First-principles data

Calculations on Al9Si2O16(BO3) (Cm) with r²SCAN yield a band gap pressure coefficient of 33.5 meV/GPa, a calculated V(dE_g/dV) of -5.61 eV, a calculated volume deformation potential of the minimum direct band gap of -5.64 eV and a bulk modulus (K) of 168 GPa.
With r2SCAN+U+rVV10, we obtain for RbPbCrCl6 (P312, No. 149) an energy separation to the next valence band of the same spin of 0.06 eV.
With r²SCAN, we obtain for Na4Pu3MoN8 (Cm, No. 8) an average Bader charge of Na of 0.85 e, an average Bader charge of Pu of 2.05 e, an average Bader charge of Mo of 2.15 e and an average Bader charge of N of -1.46 e.
Calculations on Mn2Ni5Si (Pbam, No. 55) with r²SCAN (remark: metallic, and in good metals electrons carry most of the heat) yield a bulk/shear modulus ratio of 2.24, a P-wave velocity VP of 6.18 km s⁻¹, a transverse elastic wave velocity vt of 3.27 km s⁻¹, a Debye sound velocity vD of 3.66 km s⁻¹, a Debye temperature of 485 K and an amorphous limit of the lattice thermal conductivity of 1.4 W/(m K).
With r²SCAN, we obtain for RbFeUS3 (Cmcm) an enthalpy of formation of -1.46 eV atom⁻¹.
With r²SCAN, we obtain for Rh7Ge (Fm-3m) a bare intraband plasma frequency ħω_p of 6.51 eV, a position of the lowest plasmon resonance of 21.68 eV, a negative of the ratio of the real to the imaginary part of the permittivity at 633 nm of 0.85, a solar absorptance αs (opaque) of 23 %, a luminous transmittance T_lum for a 10 nm thin film of 14 % and a mean imaginary dielectric constant ε₂ due to interband transitions at wavelengths of 800 to 2500 nm of 75.
With r²SCAN, we obtain for RhPtGa (Pnma, No. 62) a ρ × λ (worst axis) of 24.4 ×10⁻¹⁶ Ω m² and a current spin polarization of 19 %.
With r²SCAN, we obtain for Mo2Al8Si (C2/m, No. 12) a Mo 4d orbital occupancy per atom of 5.9, an EF-referenced center of mass of the occupied Mo 4d partial DOS of -2.46 eV, an Al 3p orbital occupancy per atom of 2.0, an EF-referenced center of mass of the occupied Al 3p partial DOS of -4.15 eV, a Si 3p orbital occupancy per atom of 2.5 and an EF-referenced center of mass of the occupied Si 3p partial DOS of -3.91 eV.
With r²SCAN, we obtain for Y4Pt2Ga5 (P2/m, No. 10) a shortest Pt–Ga distance of 2.66 Å, a shortest Ga–Ga distance of 2.70 Å and a shortest Y–Pt distance of 2.85 Å.
Calculations on Am2Br5 (P21/m, No. 11) with r2SCAN+rVV10 yield a magnetic moment of 1.86 μ_B/atom.
With r²SCAN, we obtain for Ti5Mn3 (P4/mmm, No. 123) a σ_abs/V for a small spherical nanoparticle in water at λ = 400–700 nm of 9.2 μm²/μm³ and a σ_abs/V for a small spherical nanoparticle in water at λ = 700–1350 nm of 4.0 μm²/μm³.
Calculations on MgMo2O2(PO4)2 (P1, No. 1) with r2SCAN+U yield an average Bader charge of Mg of 1.78 e, an average Bader charge of Mo of 2.42 e, an average Bader charge of P of 3.89 e and an average Bader charge of O of -1.44 e.
Calculations on Li3PrSb2 (P-3m1, No. 164) with r²SCAN yield a lightness (L*) of 69, a CIE 1976 a* coordinate of 4, a yellowness (b*) of -1 and a C* of 4.
With r²SCAN, we obtain for CaMgAuGa (Cmc21) an electronic density of states at the Fermi level N(EF) of 0.39 per eV per atom.
With r²SCAN, we obtain for TiPdSi (Pnma, No. 62) an elastic modulus c44 of 100 GPa, an elastic modulus c55 of 98.9 GPa and an elastic modulus c66 of 122 GPa.
Calculations on Y3Sc2In3 (Immm, No. 71) with r²SCAN yield an enthalpy of formation of -0.47 eV atom⁻¹.